NaSr2AsI2 [P-6m2] was studied in PBEsol, where its directional harmonic mean hole mass ⟨1/mh*⟩⁻¹ equals 1.014 m0, its isotropic shear modulus μ (Hill approximation) equals 11.27 GPa, its Young's modulus (Voigt–Reuss–Hill average) equals 29.41 GPa, its C11 equals 45.15 GPa and its C12 equals 19.50 GPa.
orthorhombic Mg3ZnS3Se [Pmm2, orthorhombic] (-3% biaxial strain in the (001) plane) was studied in GLLB-SC (remark: doubtful), where its directional harmonic mean hole mass ⟨1/mh*⟩⁻¹ equals 0.887 m0.